Simulation summary

Formula & Symmetry & Theory & ΔE_f [eV per atom] \\
\hline
Zr₂O₉As₂ & Cmce, orthorhombic & r2SCAN & -2.45 \\